First-principles data

4H-SiC [P63mc, No. 186], complex formed by interstitial carbon and substitutional vanadium on the silicon site, 4H polytype, charge +2, spin 1/2, on the quasi-cubic site of Si, about Cs symmetry, nucleus: C with 1 C at 1.44 Å and 3 Si at 1.90 to 1.99 Å, 2.92 Å from the atom with the most spin by DD-PBE0 on HSE06 geometries => A_iso(¹³C) -3.42 MHz, ¹³C anisotropic hyperfine parameter b (A∥ = a + 2b) 4.30 MHz, N↑ − N↓ in the atom's Voronoi cell 0.039 electrons